DFT results

1. BeGeB2N4 (I-42m): DFT-r2SCAN magnetic moment per atom 0.0 μB/atom